DFT results

B3LYP-D4/C-PCM predicts that Si(OH)3-Si(SiH3)2GeH3 dissolved in water (before any attack on the bond shown by the dash) has a Si–Si(leaving group) distance of 2.332 Å.
B3LYP-D4/C-PCM gives the third transition state in the aqueous oxidation of the Si-Si bond of SiF3-SiH2SiH3 (a cluster model of silicon) by HO2⁻ (3 further explicit waters, etchant at 1 mol/L, multistep oxidation; at this point: Si-O breaks) a Si–Si(leaving group) distance of 2.380 Å and a modulus of the imaginary frequency ωi of 42 cm-1.
B3LYP-D4/C-PCM predicts that the first transition state in the aqueous oxidation of the Si-Si bond of SiF3-SiH2PH2 (a cluster model of phosphorus-doped silicon) by peracetic acid (3 further explicit waters, etchant at 1 mol/L, multistep oxidation; at this point: Si-O forms and H transfer) has a Si–Si(leaving group) distance of 2.337 Å, a modulus of the imaginary frequency ωi of 186 cm-1, an incipient Si–O bond length of 2.194 Å and an entering group–reaction centre–leaving group angle of 88 degrees.
B3LYP-D4/C-PCM predicts that the second intermediate in the aqueous cleavage of the Si-Si bond of SiH(OSiH3)2-SiH3 (a cluster model of silicon's native oxide) by F⁻ with NH4⁺ (3 further explicit waters, etchant at 1 mol/L, its parts already together, associative path; at this point: with the bond broken and a new group on the center) has a Si–Si(leaving group) distance of 3.805 Å, an internuclear separation R(Si–F) of the new bond of 1.618 Å and an angle of the new bond relative to the bond to the leaving group of 161 degrees.